Calculated properties

Task: estimate the bond-order (force field) result for CdZnTe2 (P-4m2) (+2.4% biaxial strain parallel to (110), zero out-of-plane strain).
Answer: lowest optical phonon at the zone centre (negative if imaginary) 84.46 cm⁻¹

Task: estimate the SevenNet-0 (machine-learned potential) result for PdNiSi2 (Pmn2_1) (remark: doubtful: it relaxed to a cell whose proportions differ from the given one's by over 8%).
Answer: lowest optical phonon at the zone centre (negative if imaginary) 82.92 cm⁻¹

Q: What does GGA-PBE give for Ge5SiN8 (I-4) (sheared by +6.75% between the [100] and [001] axes)?
A: The lowest optical phonon at the zone centre (negative if imaginary) is 149.6 cm⁻¹, the mean electronic relative permittivity is 5.757 and the long-wavelength refractive index (mean over directions) is 2.400.

Q: What does CHGNet 0.3.0 (machine-learned potential) give for rock salt yttrium arsenide (Fm-3m) ([001] axis strained uniaxially by -2.25%)?
A: The lowest optical phonon at the zone centre (negative if imaginary) is 117.3 cm⁻¹.

Q: What does GGA-PBE give for RuAsP (Pmn2_1) (ε = -2.25% along [001], all other strain components zero)?
A: The lowest optical phonon at the zone centre (negative if imaginary) is 131.4 cm⁻¹.

Q: What does PBE+D3(BJ) give for α-stannous oxide (under biaxial strain of -1.5% in the (001) plane)?
A: The lowest optical phonon at the zone centre (negative if imaginary) is 113.6 cm⁻¹.

Q: What does MACE-MPA-0 (machine-learned potential) give for KTi2CP (P4mm) (under biaxial strain of -0.75% in the (110) plane)?
A: The lowest optical phonon at the zone centre (negative if imaginary) is 93.11 cm⁻¹.

Q: What does PBE+D3(BJ) give for WMoSe4 (P-6m2) (under biaxial strain of +1.6% in the (0001) plane)?
A: The lowest optical phonon at the zone centre (negative if imaginary) is 27.30 cm⁻¹.

Q: What does SevenNet-0 (machine-learned potential) give for NaAgNb2O6 (R3)?
A: The lowest optical phonon at the zone centre (negative if imaginary) is 71.32 cm⁻¹.

Q: What does GGA-PBEsol give for zinc metastannate (R32)?
A: The lowest optical phonon at the zone centre (negative if imaginary) is 99.05 cm⁻¹.

Task: estimate the GGA-PBE result for rock salt neodymium monosulfide ([001] axis strained uniaxially by -2.4%).
Answer: lowest optical phonon at the zone centre (negative if imaginary) 238.5 cm⁻¹

Q: What does PET-OMat-S (machine-learned potential) give for ErHf (P-6m2)?
A: The lowest optical phonon at the zone centre (negative if imaginary) is 81.59 cm⁻¹.

Q: What does GGA-PBEsol give for Al3GaP4 (Cm) ([010] axis strained uniaxially by +2.4%)?
A: The lowest optical phonon at the zone centre (negative if imaginary) is 88.88 cm⁻¹, the mean electronic relative permittivity is 8.996 and the long-wavelength refractive index (mean over directions) is 2.999.

Q: What does PET-OMat-S (machine-learned potential) give for FeIr3Sn4 (R3) (remark: not the ground state)?
A: The lowest optical phonon at the zone centre (negative if imaginary) is 64.45 cm⁻¹.

Task: estimate the PET-OMAD-S (machine-learned potential) result for GaZn (P-6m2) (same cell size and shape as CdZn) (remark: doubtful: it relaxed to a cell whose proportions differ from the given one's by over 8%).
Answer: lowest optical phonon at the zone centre (negative if imaginary) -32.69 cm⁻¹

Q: What does MACE-MPA-0 (machine-learned potential) give for Cd2ZrTiO4S2 (I4mm)?
A: The lowest optical phonon at the zone centre (negative if imaginary) is -145.6 cm⁻¹.

Task: estimate the PET-OMat-S (machine-learned potential) result for iridium ditelluride (Pnnm).
Answer: lowest optical phonon at the zone centre (negative if imaginary) 63.30 cm⁻¹

Q: What does rigid-ion Morse (force field) give for GeSi3O8 (Cmmm) (under biaxial strain of +3% in the (010) plane)?
A: The lowest optical phonon at the zone centre (negative if imaginary) is 39.62 cm⁻¹.

Q: What does rev-vdW-DF2 give for 1T-titanium diselenide (P-3m1) (under biaxial strain of +2% in the (0001) plane)?
A: The lowest optical phonon at the zone centre (negative if imaginary) is 136.9 cm⁻¹.

Task: estimate the MACE-MPA-0+D3(BJ) (machine-learned potential) result for MgSnZn2O4 (P-42m) (at 12 GPa).
Answer: lowest optical phonon at the zone centre (negative if imaginary) 39.10 cm⁻¹

Task: estimate the optB88-vdW result for 2H-tungsten diselenide ([0001] axis strained uniaxially by -2.4%).
Answer: lowest optical phonon at the zone centre (negative if imaginary) 25.79 cm⁻¹

Task: estimate the GGA-PBEsol result for h-magnesia.
Answer: lowest optical phonon at the zone centre (negative if imaginary) 288.3 cm⁻¹, mean electronic relative permittivity 3.054, long-wavelength refractive index (mean over directions) 1.748 and birefringence (extraordinary less ordinary index) 0.009
Measurements on MgO (Fm-3m) find an electronic permittivity of 2.95 (table mostly at 300 K) and a refractive index of 1.736 (visible spectrum).

Task: estimate the GGA-PBE result for sphalerite-type cadmium telluride (under biaxial strain of -1.2% in the (001) plane).
Answer: lowest optical phonon at the zone centre (negative if imaginary) 132.6 cm⁻¹

Q: What does SevenNet-0 (machine-learned potential) give for BaInBO3F2 (P-62c)?
A: The lowest optical phonon at the zone centre (negative if imaginary) is 55.15 cm⁻¹.

Q: What does GGA-PBEsol give for SnSi7C8 (P3m1)?
A: The lowest optical phonon at the zone centre (negative if imaginary) is 76.49 cm⁻¹.

Task: estimate the vdW-DF2 result for 3R-MoSSe (R3m) ([11-20] axis strained uniaxially by +2%).
Answer: lowest optical phonon at the zone centre (negative if imaginary) 173.3 cm⁻¹

Task: estimate the GGA-PBEsol result for Sc2GaN3 (P-3m1) (same cell size and shape as Sc2AlN3).
Answer: lowest optical phonon at the zone centre (negative if imaginary) 129.7 cm⁻¹

Task: estimate the PET-OMat-S (machine-learned potential) result for CoPdSi2 (P2_1).
Answer: lowest optical phonon at the zone centre (negative if imaginary) 97.27 cm⁻¹

Task: estimate the DFT-LDA result for SnMoS4 (P-6m2) (under biaxial strain of -0.75% in the (0001) plane).
Answer: lowest optical phonon at the zone centre (negative if imaginary) 38.94 cm⁻¹

Q: What does MACE-MPA-0 (machine-learned potential) give for RuNiCu2 (R3m)?
A: The lowest optical phonon at the zone centre (negative if imaginary) is 84.77 cm⁻¹.

Q: What does GGA-PBE give for LaSb2As3 (P-6m2)?
A: The lowest optical phonon at the zone centre (negative if imaginary) is -27.84 cm⁻¹.

Task: estimate the r2SCAN+D3(BJ) result for beta-bismuth monoiodide.
Answer: lowest optical phonon at the zone centre (negative if imaginary) 21.22 cm⁻¹